[r²SCAN] Zn2Ti3O8 (P21/c): formation energy = -2.71 eV/atom
[r²SCAN] Cu4HfO4 (P-3m1): formation energy = -1.30 eV/atom
[r2SCAN+U] Cu2FeF6 (P-1): formation energy = -1.97 eV/atom
[r2SCAN+rVV10] SbBSeS3 (P-1): formation energy = -0.32 eV/atom
[r2SCAN+rVV10] Nb3Rh2As2 (I4/mmm): formation energy = -0.41 eV/atom
[r²SCAN] V3O4 (I4/mmm): formation energy = -2.48 eV/atom
[r²SCAN] TbTiVN4 (Pna21): formation energy = -1.40 eV/atom
[r2SCAN+U] CuCd4O5 (P21/c): formation energy = -1.17 eV/atom
[r²SCAN] CaTiVCoCu (Cmcm): formation energy = -0.01 eV/atom
[r²SCAN] CuPd2F6 (P21/c): formation energy = -1.54 eV/atom
[r2SCAN+U] Cs2Cu3SbF11 (Cm): formation energy = -2.34 eV/atom
[r²SCAN] Ta2VNi6Ga3 (Immm): formation energy = -0.34 eV/atom